Simulation summary

r2SCAN+rVV10 run on CuC3H6S3I (P-1) finished: E_hull = 90 meV/atom, cohesive energy = 3.81 eV per atom, crystallographic density Dx = 2.67 g/cc, energy of formation including the spin-orbit interaction = -0.092 eV per atom
r2SCAN run on Dy1 Rh3 Si2 (P6/mmm) finished: density of states at the Fermi level = 0.24 per eV per atom
r2SCAN+U run on Mn1 O6 Sr2 Te1 (P21/c) finished: minimum Te–O interatomic distance = 1.93 Å, minimum Mn–O interatomic distance = 2.14 Å, minimum Sr–O interatomic distance = 2.54 Å
r2SCAN run on NiPdCu (I4mm) finished: 3d orbital population per Ni atom (occupied states) = 8.8, band center ε_3d − EF of occupied Ni states = -1.88 eV, 4d orbital population per Pd atom (occupied states) = 9.4, band center ε_4d − EF of occupied Pd states = -3.08 eV, 3d orbital population per Cu atom (occupied states) = 9.8, band center ε_3d − EF of occupied Cu states = -2.67 eV
r2SCAN+rVV10 run on Sr4SeS3 (Pm-3m) finished: E_hull = 11 meV/atom, cohesive energy = 4.92 eV per atom, crystallographic density Dx = 3.89 g/cc
r2SCAN+U shifted to the HSE06 gap run on Tl2U3TaO12 (P-1) finished: photon energy at which the direct absorption coefficient reaches 1 μm⁻¹ = 4.16 eV, calculated absorption onset energy minus bandgap = 1.30 eV, photon energy at which the direct absorption coefficient reaches 10 μm⁻¹ = 4.44 eV, 589 nm absorption coefficient due to k-conserving transitions = 0.00 per μm, ideal solar cell efficiency η (thickness L = 0.5 μm, direct absorption) = 0.9 %
r2SCAN run on Ca6Ga2Bi (Immm) finished: 4s orbital population per Ga atom (occupied states) = 1.6, band center ε_4s − EF of occupied Ga states = -5.82 eV, 4p orbital population per Ga atom (occupied states) = 3.4, band center ε_4p − EF of occupied Ga states = -1.30 eV, 6s orbital population per Bi atom (occupied states) = 1.9, band center ε_6s − EF of occupied Bi states = -11.05 eV
r2SCAN run on Au4 Ca3 Ga4 (Immm) finished: CIE 1976 lightness = 86, a* = 2, b* coordinate in CIELAB colour space = 7, C*ab = 7